formula  symmetry  case  functional  remark  result
triclinic BiSb3S2Te4  P1  Te_S[0] (3-fold site), vs. pure elements, 30 atoms/cell  MACE-MPA-0 (machine-learned potential)  doubtful: it relaxed to a cell whose proportions differ from the given one's by over 8%  ΔE_f 0.08 eV
monoclinic In3Ga3P3SbAs2  Cm  -  GGA-PBEsol  -  computed band gap 0.00 eV
B1 tantalum carbide  -  Vac_C[0], tantalum-rich, 32 atoms/cell  GGA-PBEsol  -  ΔE_f -0.68 eV
Si5C  I-4m2  (100) surface, 5.4 Å film, hydrogen-capped  GGA-PBEsol  -  surface formation energy with respect to the bulk and H2 molecules -0.217 J/m²
tetragonal ScAlN2  P4/mmm  N_i[0], vs. pure elements, 32 atoms/cell  GGA-PBE  doubtful: it includes the strain energy of another functional's geometry  ΔE_f 1.94 eV
defect stannite ZnIn2Se4  I-42m  (101) surface, 5.1 Å film  GGA-PBEsol  -  ionization potential 6.19 eV
monoclinic TiTaO4  P2_1/c  -  LDA+U  -  electronic density of states near the Fermi level (within about 0.4 eV) 0.218 states/eV per atom; spin polarization around the Fermi energy 57.09 %; largest on-site spin moment 0.775 μB
tetragonal YOCl  P4/nmm  (100) surface, 7.8 Å film  GGA-PBE  -  electron affinity χ 1.77 eV